We ran r2SCAN on an In dopant on a Si site in monoclinic Pt3Si (site fraction 1/8) and found that its substitutional energy is 1.1 eV. When a Ni dopant on a Pt site (11-fold site) in LaPt6Ge3Si (P-6m2, No. 187) (site fraction 1/18) is calculated with r2SCAN, the substitutional energy is 0.5 eV. We ran PBEsol on a P dopant on a B site in AlB2-type MgB2 (site fraction 1/48) and found that its substitutional energy is -0.4 eV. We ran r2SCAN on a Ge dopant on a Si site (next to 5 Si, 1 V and 4 W) in VWSi4 (P4/mmm, No. 123) (site fraction 1/16) and found that its substitutional energy is 0.7 eV. We ran PBEsol on a Zn dopant on an In site (site 2 of 2) in Gd3InO6 (R-3, No. 148) (site fraction 1/4) and found that its substitutional energy is 2.6 eV. When an Al dopant on a Mg site in Mg2NiCu3 (R-3m, No. 166) (site fraction 1/8) is calculated with r2SCAN, the substitutional energy is -0.1 eV. We ran HSE06 on Hg substituting for In (site 2 of 3) in YSc3In3N7 (Cm) (1 in 9) (remark: doubtful: it includes the strain energy of another functional's geometry) and found that its substitutional energy is 3.8 eV. We ran SevenNet-l3i5 (machine-learned potential) on a Rb dopant on a Ba site (10-fold site) in Ba3AlO5 (I4/mcm, No. 140) (site fraction 1/24) and found that its substitutional energy is 3.9 eV. When a Si dopant on an O site (next to 2 Mo and 1 Zn) in Zn2Mo3O8 (P63mc, No. 186) (site fraction 1/16) is calculated with PBEsol (remark: doubtful: the reference from which the result counts may be unsound), the substitutional energy is 3.8 eV. We ran r2SCAN on a S dopant on an O site (site 8 of 8) in ordered Hf0.5Ti0.5SiO4 (Pm, No. 6) (site fraction 1/32) and found that its substitutional energy is 5.0 eV. We ran r2SCAN on a Pb dopant on a Sn site in Zr6IrSn2 (P-62m, No. 189) (site fraction 1/6) and found that its substitutional energy is 0.6 eV. We ran PBEsol on a N dopant on a S site (site 2 of 3) in a sheet of HfPt2S3Se3 (site fraction 1/9) and found that its substitutional energy is 3.1 eV.